Calculations on BeZn5S4Te2 (Cm, No. 8) with DFT (PBEsol) yield a lowest optical phonon at the zone centre (negative if imaginary) of 37.11 cm⁻¹.
With DFT (r2SCAN), we obtain for K2Ag2ThS4 (C2/m, No. 12) (-1.6% [100] uniaxial strain) a lowest optical phonon at the zone centre (negative if imaginary) of 57.47 cm⁻¹.
With PET-MAD-S 1.6 (machine-learned potential), we obtain for FrKI2 (R-3m, No. 166) a lowest optical phonon at the zone centre (negative if imaginary) of 32.65 cm⁻¹.
Calculations on PbAg2SiS3Se (P1, No. 1) with DFT (r2SCAN) yield a lowest optical phonon at the zone centre (negative if imaginary) of 32.65 cm⁻¹.
With PET-OMat-S+D3(BJ) (machine-learned potential), we obtain for iodine dioxide fluoride (IO2F) (Cc, No. 9) a lowest optical phonon at the zone centre (negative if imaginary) of 83.29 cm⁻¹.
With rev-vdW-DF2, we obtain for Si2Br (R-3m) a lowest optical phonon at the zone centre (negative if imaginary) of 43.94 cm⁻¹, a mean lattice thermal conductivity at 300 K of 11.59 W/(m K), a lattice thermal conductivity across the c axis at 300 K of 16.86 W/(m K) and a mean lattice thermal conductivity at 300 K with a single isotope of each element of 11.99 W/(m K).
Calculations on Lu3C2 (P-3m1) with DFT (PBEsol) yield a lowest optical phonon at the zone centre (negative if imaginary) of 52.24 cm⁻¹.
With HISS, we obtain for AlB2-type calcium disilicide (P = 5 GPa) a lowest optical phonon at the zone centre (negative if imaginary) of -90.91 cm⁻¹.
Calculations on hexagonal rhodium monoboride with vdW-DF3-opt1 yield a lowest optical phonon at the zone centre (negative if imaginary) of 207.8 cm⁻¹.
Calculations on FeB-type hafnium monosilicide (+1.5% (100) biaxial strain, out-of-plane dimension fixed) with DFT (r2SCAN) yield a lowest optical phonon at the zone centre (negative if imaginary) of 102.5 cm⁻¹.
With rVV10, we obtain for HfSn2S4Se2 (Cm, No. 8) (-2.4% biaxial strain parallel to (001)) a lowest optical phonon at the zone centre (negative if imaginary) of 39.65 cm⁻¹.
Calculations on Pb4CdSe5 (I4/m, No. 87) with DFT (PBEsol) yield a lowest optical phonon at the zone centre (negative if imaginary) of -33.07 cm⁻¹.
Calculations on LuZrPSe (R3m, No. 160) with PET-MAD-S 1.6 (machine-learned potential) yield a lowest optical phonon at the zone centre (negative if imaginary) of 121.2 cm⁻¹.
Calculations on AsSeCl (P3m1, No. 156) (P = 4 GPa) with r2SCAN+D3(BJ) yield a lowest optical phonon at the zone centre (negative if imaginary) of 113.2 cm⁻¹.
Calculations on BaMgO2 (P4/nmm, No. 129) (P = 4 GPa) with DFT (PBEsol) yield a lowest optical phonon at the zone centre (negative if imaginary) of 86.40 cm⁻¹.
With DFT (PBEsol), we obtain for Na2AgCl3 (Immm, No. 71) (-2% biaxial strain parallel to (001)) a lowest optical phonon at the zone centre (negative if imaginary) of 59.81 cm⁻¹.